DFT results

fluorinated bixbyite In2O3(111), with 3.4 F per nm², top In atom (originally bonded to 3 O and 3 F) carrying 2 CH3COO (the surface has 2 F fewer), 1.78 nm² cell; r²SCAN+rVV10 (remark: a state may be metastable); atoms-in-molecules (AIM) Bader charge of In: 1.99 e; Σq_Bader over the ligands: -1.37 e; outward displacement of the In atom: -0.06 Å; smallest bond length linking the indium atom to the surface: 2.09 Å; number of bonds anchoring the indium atom to the surface that remain: 4